{"compound": "pristine p(2×2)-reconstructed Si(100) with buckled dimers", "system": "Si atom (in CH3Cl2Si; bonded to C and 2 Cl, and to Si of the surface) of reacted SiMeCl3 (split into CH3Cl2Si (on Si) and Cl (on Si)), surface coverage 0.85 nm⁻²", "method": "r2SCAN ΔSCF on r2SCAN+rVV10 geometries", "remark": "its lab check passed, but had no case like this; other products may be lower", "Si 2p3/2 binding energy (referenced to the vacuum level of the adsorbate-free surface, calibrated to one measured line) [eV]": 106.64, "binding energy offset of the silicon 2p3/2 photoemission peak from the substrate's own peak [eV]": 2.39, "Si 2p3/2 CLS in the initial-state approximation, relative to the substrate peak [eV]": 1.40, "core-hole screening contribution to the Si 2p3/2 BE shift relative to the substrate signal [eV]": 0.99}
{"compound": "low-cristobalite SiO2(101) with surface Si–CH3 species at an areal density of 4.9 nm⁻²", "system": "surface Si atom (bonded to 3 O, and to F of the adsorbate; 2.3 Å below the adsorbate-free surface's top heavy atom) beside reacted XeF2 (split into CH3FXe (with CH3 from the slab, with no bond to the surface) and F (on Si)), surface coverage 0.61 nm⁻²", "method": "r2SCAN ΔSCF on r2SCAN+rVV10 geometries", "remark": "its lab check passed, but had no case like this; other products may be lower", "Si 2p3/2 binding energy (referenced to the vacuum level of the adsorbate-free surface, calibrated to one measured line) [eV]": 108.17, "binding energy offset of the silicon 2p3/2 photoemission peak from the substrate's own peak [eV]": 0.71, "Si 2p3/2 CLS in the initial-state approximation, relative to the substrate peak [eV]": 0.47, "core-hole screening contribution to the Si 2p3/2 BE shift relative to the substrate signal [eV]": 0.24}